First-principles data

formula; theory; remark; log10(k_d/s⁻¹) for desorption at 200 °C; log10(k_d/s⁻¹) for desorption at 300 °C; log10(k_d/s⁻¹) for desorption at 400 °C
atomic I adsorbed on Si-terminated ZrSi2(021) (axes c < a < b); detailed balance with unit sticking on optB88-vdW//rev-vdW-DF2; the same calculation in rev-vdW-DF2 missed its lab check on binding energies; -17.2; -11.8; -8.0